DFT results

crystal & space group & system & method & remark & electronic density of states at the Fermi level N(EF) [states/eV per atom] \\
\hline
Mn3Pt & P63/mmc & (10-10) surface, 8.9 Å film & DFT-PBEsol & doubtful & 0.864 \\